Computed values

lithium rubidium sulfate (RbLiSO₄) [P2₁/c, No. 14]
functional: r²SCAN shifted to the HSE06 gap
refractive index extrapolated to infinite wavelength: 1.52
clamped-ion dielectric permittivity ε(∞): 2.31
optical constant n at 589 nm: 1.53
birefringence Δn at long wavelengths: 0.006
birefringence at a wavelength of 589 nm: 0.007
Abbe's number: 86

Y₂BiF₁₁ [Ibam, No. 72]
functional: r²SCAN shifted to the HSE06 gap
refractive index extrapolated to infinite wavelength: 1.53
clamped-ion dielectric permittivity ε(∞): 2.36
optical constant n at 589 nm: 1.56
birefringence Δn at long wavelengths: 0.066
birefringence at a wavelength of 589 nm: 0.070
Abbe's number: 29

Ca₂MgNpN₄ [I4/mmm, No. 139]
functional: r²SCAN shifted to the HSE06 gap
refractive index extrapolated to infinite wavelength: 2.51
clamped-ion dielectric permittivity ε(∞): 6.30
optical constant n at 589 nm: 2.65
birefringence Δn at long wavelengths: 0.058
birefringence at a wavelength of 589 nm: 0.010
Abbe's number: 13

Sr₂IBrF₂ [P4mm, No. 99]
functional: r²SCAN shifted to the HSE06 gap + SOC
refractive index extrapolated to infinite wavelength: 1.82
clamped-ion dielectric permittivity ε(∞): 3.32
optical constant n at 589 nm: 1.86
birefringence Δn at long wavelengths: 0.037
birefringence at a wavelength of 589 nm: 0.040
Abbe's number: 36

NaLi₃Pa₄O₁₂ [Im-3, No. 204]
functional: r²SCAN shifted to the HSE06 gap + SOC
refractive index extrapolated to infinite wavelength: 1.97
clamped-ion dielectric permittivity ε(∞): 3.86
optical constant n at 589 nm: 2.00
Abbe's number: 37
direct absorption edge (α = 1 μm⁻¹): 4.92 eV
calculated offset of the absorption onset above the band gap: 0.41 eV

BaRuV2O8 [P-3]
functional: r²SCAN shifted to the HSE06 gap
refractive index extrapolated to infinite wavelength: 2.25
clamped-ion dielectric permittivity ε(∞): 5.06
birefringence Δn at long wavelengths: 0.189
birefringence at a wavelength of 589 nm: 1.600
direct absorption edge (α = 1 μm⁻¹): 1.92 eV
calculated offset of the absorption onset above the band gap: 0.10 eV

Ho2ZnS4 [Pnma]
functional: r²SCAN shifted to the HSE06 gap
refractive index extrapolated to infinite wavelength: 2.32
clamped-ion dielectric permittivity ε(∞): 5.40
optical constant n at 589 nm: 2.44
birefringence Δn at long wavelengths: 0.013
birefringence at a wavelength of 589 nm: 0.017
Abbe's number: 16

Ra2AgF6 [Cmce]
functional: r²SCAN shifted to the HSE06 gap
refractive index extrapolated to infinite wavelength: 1.71
clamped-ion dielectric permittivity ε(∞): 2.91
optical constant n at 589 nm: 1.79
birefringence Δn at long wavelengths: 0.068
birefringence at a wavelength of 589 nm: 0.155
Abbe's number: 6.1

CuCrTiS₄ [Cm, No. 8]
functional: r²SCAN shifted to the HSE06 gap
refractive index extrapolated to infinite wavelength: 4.19
clamped-ion dielectric permittivity ε(∞): 17.6
optical constant n at 589 nm: 3.08
birefringence Δn at long wavelengths: 0.588
birefringence at a wavelength of 589 nm: 0.284
direct absorption edge (α = 1 μm⁻¹): 0.61 eV

C₆H₄N₂O₆ [P2₁/c, No. 14]
functional: r²SCAN+rVV10 shifted to the HSE06 gap
refractive index extrapolated to infinite wavelength: 1.95
clamped-ion dielectric permittivity ε(∞): 3.81
optical constant n at 589 nm: 2.08
birefringence Δn at long wavelengths: 0.567
birefringence at a wavelength of 589 nm: 0.732
Abbe's number: 8.2

C₇NBrF₄ [Pna2₁, No. 33]
functional: r²SCAN+rVV10 shifted to the HSE06 gap
refractive index extrapolated to infinite wavelength: 1.80
clamped-ion dielectric permittivity ε(∞): 3.24
optical constant n at 589 nm: 1.86
birefringence Δn at long wavelengths: 0.435
birefringence at a wavelength of 589 nm: 0.500
Abbe's number: 16

W₂MoSe₄S₂ [P3m1, No. 156]
functional: r²SCAN shifted to the HSE06 gap + SOC
refractive index extrapolated to infinite wavelength: 3.42
clamped-ion dielectric permittivity ε(∞): 11.7
optical constant n at 589 nm: 4.18
birefringence Δn at long wavelengths: 0.747
birefringence at a wavelength of 589 nm: 1.442
direct absorption edge (α = 1 μm⁻¹): 1.68 eV

Tl₂Zn(H₂P₂O₇)₂·2H₂O [P-1, No. 2]
functional: r²SCAN shifted to the HSE06 gap + SOC
refractive index extrapolated to infinite wavelength: 1.65
clamped-ion dielectric permittivity ε(∞): 2.72
optical constant n at 589 nm: 1.67
birefringence Δn at long wavelengths: 0.032
birefringence at a wavelength of 589 nm: 0.032
Abbe's number: 48

SrMgSi₂P₄ [I-4, No. 82]
functional: r²SCAN shifted to the HSE06 gap
refractive index extrapolated to infinite wavelength: 3.00
clamped-ion dielectric permittivity ε(∞): 8.99
optical constant n at 589 nm: 3.47
birefringence Δn at long wavelengths: 0.216
birefringence at a wavelength of 589 nm: 0.265
direct absorption edge (α = 1 μm⁻¹): 2.11 eV

C₂H₂N₄O₁₂ [P2₁/c, No. 14]
functional: r²SCAN+rVV10 shifted to the HSE06 gap
refractive index extrapolated to infinite wavelength: 1.67
clamped-ion dielectric permittivity ε(∞): 2.80
optical constant n at 589 nm: 1.70
birefringence Δn at long wavelengths: 0.152
birefringence at a wavelength of 589 nm: 0.160
Abbe's number: 40

BaLaMnSnO₆ [Cm, No. 8]
functional: r²SCAN+U shifted to the HSE06 gap
refractive index extrapolated to infinite wavelength: 2.14
clamped-ion dielectric permittivity ε(∞): 4.59
optical constant n at 589 nm: 2.26
birefringence Δn at long wavelengths: 0.108
birefringence at a wavelength of 589 nm: 0.117
direct absorption edge (α = 1 μm⁻¹): 2.69 eV